ωB97X-D3(BJ) gives gaseous Ir(allyl)(CO)3⁺ (doublet, cation of: (allyl)tricarbonyliridium) a lowest Hirshfeld spin population on one carbonyl ligand of 0.06 and a highest Hirshfeld spin population on one carbonyl ligand of 0.10. ωB97X-D3(BJ) gives gaseous Mn(OH)(CO)3⁻ (doublet, anion of: tricarbonyl(hydroxo)manganese) a lowest Hirshfeld spin population on one carbonyl ligand of -0.04 and a highest Hirshfeld spin population on one carbonyl ligand of 0.06. ωB97X-D3(BJ) predicts that gaseous FeF2(CO)4⁺ (sextet, cation of: tetracarbonyldifluoroiron) (remark: a ground state's spin is unsure) has a lowest Hirshfeld spin population on one carbonyl ligand of 0.05 and a highest Hirshfeld spin population on one carbonyl ligand of 0.07. ωB97X-D3(BJ) gives gaseous Mo(cod)(CO)2⁻ (doublet, anion of: dicarbonyl(1,5-cyclooctadiene)molybdenum) a lowest Hirshfeld spin population on one carbonyl ligand of 0.03 and a highest Hirshfeld spin population on one carbonyl ligand of 0.24. ωB97X-D3(BJ) gives gaseous IrI(CO)2⁺ (doublet, cation of: dicarbonyliodoiridium) a lowest Hirshfeld spin population on one carbonyl ligand of 0.00 and a highest Hirshfeld spin population on one carbonyl ligand of 0.04. ωB97X-D3(BJ) gives gaseous MoBr(CO)3 (name: bromotricarbonylmolybdenum) a lowest Hirshfeld spin population on one carbonyl ligand of 0.01 and a highest Hirshfeld spin population on one carbonyl ligand of 0.13. ωB97X-D3(BJ) gives gaseous W(C2Me2)(CO)4⁻ (doublet, anion of: (2-butyne)tetracarbonyltungsten) a lowest Hirshfeld spin population on one carbonyl ligand of -0.02 and a highest Hirshfeld spin population on one carbonyl ligand of 0.32. ωB97X-D3(BJ) predicts that gaseous MnI(CO)5⁻ (doublet, anion of: pentacarbonyliodomanganese) has a lowest Hirshfeld spin population on one carbonyl ligand of 0.00 and a highest Hirshfeld spin population on one carbonyl ligand of 0.06. ωB97X-D3(BJ) gives gaseous W(C2Me2)(CO)4⁺ (doublet, cation of: (2-butyne)tetracarbonyltungsten) a lowest Hirshfeld spin population on one carbonyl ligand of 0.04 and a highest Hirshfeld spin population on one carbonyl ligand of 0.18. ωB97X-D3(BJ) predicts that gaseous Mo(C2H4)(CO)2⁻ (doublet, anion of: dicarbonyl(ethylene)molybdenum) has a lowest Hirshfeld spin population on one carbonyl ligand of -0.01 and a highest Hirshfeld spin population on one carbonyl ligand of 0.28. ωB97X-D3(BJ) gives gaseous RhMe(CO)4⁻ (doublet, anion of: tetracarbonyl(methyl)rhodium) (remark: the ion is at best metastable) a lowest Hirshfeld spin population on one carbonyl ligand of 0.02 and a highest Hirshfeld spin population on one carbonyl ligand of 0.57. ωB97X-D3(BJ) gives gaseous FeI2(CO)3⁻ (doublet, anion of: tricarbonyldiiodoiron) a lowest Hirshfeld spin population on one carbonyl ligand of -0.04 and a highest Hirshfeld spin population on one carbonyl ligand of -0.01. ωB97X-D3(BJ) gives gaseous Ru(C2Me2)(CO)3⁻ (doublet, anion of: (2-butyne)tricarbonylruthenium) a lowest Hirshfeld spin population on one carbonyl ligand of 0.09 and a highest Hirshfeld spin population on one carbonyl ligand of 0.15. ωB97X-D3(BJ) gives gaseous Mo(allyl)(CO)2 (name: (allyl)dicarbonylmolybdenum) (remark: a ground state's spin is unsure) a lowest Hirshfeld spin population on one carbonyl ligand of 0.05 and a highest Hirshfeld spin population on one carbonyl ligand of 0.18. ωB97X-D3(BJ) predicts that gaseous MnH(CO)3⁻ (doublet, anion of: tricarbonylhydridomanganese) has a lowest Hirshfeld spin population on one carbonyl ligand of -0.40 and a highest Hirshfeld spin population on one carbonyl ligand of -0.20. ωB97X-D3(BJ) gives gaseous FeF(CO)4⁺ (quintet, cation of: tetracarbonylfluoroiron) (remark: a ground state's spin is unsure) a lowest Hirshfeld spin population on one carbonyl ligand of 0.04 and a highest Hirshfeld spin population on one carbonyl ligand of 0.05.